Calculated properties

- amorphous In-Ga-Zn-O (In:Ga:Zn = 1:2:1), O atom (bonded to 2 Ga and 1 Zn; 2.91 Å from the defect) at an O vacancy holding one H (charge +1; as H on metal; the missing O was bonded to 1 In, 1 Ga and 1 Zn; nearest metals Ga at 1.8 Å, In at 2.1 Å, Zn at 2.5 Å, Ga at 2.8 Å and Zn at 3.4 Å): HSE06 on r2SCAN geometries (remark: such values missed their lab check; a learned potential made the glass) ¹⁷O quadrupolar coupling constant C_Q 5.37 MHz
- sapphire (alumina), substitutional Sb on the Al site, charge -2, atom: Sb with 3 O at 2.10 Å, part of the defect: r2SCAN ΔSCF (remark: such values missed their lab check, which had only other elements) Sb 3d XPS chemical shift vs. Sb on the Al site (q = +2) -5.98 eV, initial-state term of ΔEB(Sb 3d) (reference: Sb on the Al site, defect charge +2) -5.79 eV, final-state component of the Sb 3d CLS (vs. Sb_Al with q = +2) -0.19 eV
- monoclinic hafnium oxide (P2_1/c), interstitial H atom paired with substitutional Sn on the Hf site, charge 0, spin 1/2, about C1 symmetry, nucleus: H with 1 O at 0.97 Å and 1 Hf at 2.38 Å, part of the defect, 2.67 Å from the atom with the most spin: r2SCAN on HSE06 geometries (remark: this charge is never the stable one) A_iso(¹H) -3.15 MHz, T(¹H) (A∥ = A_iso + 2T) 3.57 MHz, site spin magnetisation (Voronoi-cell integration) 0.004 electrons
- V_O defect in the interface region of a-Al2O3 on a-InGa3Zn2O8, 2.6 Å into the amorphous InGa3Zn2O8 from interface 1, total charge 0, reaction: the O vacancy + H2 → 2 H on its cations: HSE06 + transition-state theory with a kT/h prefactor (remark: one path at one site in one model; not checked against measurements) log10 of the ZPE-corrected forward rate constant in s⁻¹ at 125 °C 0.3, log10 of the ZPE-corrected forward rate constant in s⁻¹ at 400 °C 5.7, zero-point-corrected log10 of the reverse reaction rate in s⁻¹ at 125 °C -2.0, zero-point-corrected log10 of the reverse reaction rate in s⁻¹ at 400 °C 4.3
- reaction cyclo[C(CH3)(NCH3)N(CH3)Si]* → SiN(C(CH3)(NCH3))(CH3)* on Ir(111): RPBE//rev-vdW-DF2 transition-state energy relative to the adsorbed reactant 0.52 eV
- O interstitial near the amorphous HfO2/amorphous InGaZnO4 interface, 1.4 Å from interface 1 in a-InGaZnO4, bonded to 1 O for q = +2 and to 1 Ga + 3 Zn for q = -2: HISS (remark: one site in one model; a metastable level in HSE06; includes a wider rearrangement of the stack; the defect moves or rebonds away from this site; the same calculation in HSE06 missed its lab check) (-1/-2) charge transition level above the VBM of amorphous InGaZnO4 2.38 eV
- low-density a-InGaZnO4 model with ρ = 5.24 g·cm⁻³, In atom (bonded to 5 O; 3.99 Å from the defect) at an O vacancy holding two H (charge +2; as one H on metal and a hydroxyl; the missing O was bonded to 2 In and 2 Zn; nearest metals Zn at 1.9 Å, Zn at 2.0 Å, In at 2.3 Å, In at 2.7 Å and Ga at 3.5 Å): HSE06 on r2SCAN geometries (remark: such values missed their lab check, which had only other elements; a learned potential made the glass) ¹¹⁵In quadrupolar coupling constant C_Q 298 MHz
- vacuum-separated ZrO2 (111) slab containing 3 cation planes and constructed from the cubic structure (space group Fm-3m), adsorbate-free, no symmetry breaking allowed: r2SCAN+rVV10 (remark: the same calculation in HSE06 missed its lab check; keeps its phase only while its symmetry is held; the k-mesh can miss a band edge) depth of the bulk valence band maximum below the average of the two surface vacuum levels 7.14 eV